First-principles data

Sr3ZrHfTiO9 (space group Amm2), -1.5% biaxial strain in the (100) plane; r2SCAN meta-GGA; V/N 13.1 Å3/atom